Task: estimate the HSE06 on r²SCAN geometries result for interstitial O at the perfect screw dislocation in GaAs (F-43m) (Burgers vector 1/2⟨110⟩, line along ⟨110⟩, core structure: glide set, reconstructed with a double period, one defect per 16.0 Å of line) (remark: the same calculation in r2SCAN missed its lab check in Si).
Answer: defect–dislocation interaction energy at defect charge q = 0, with attraction counted as positive 2.21 eV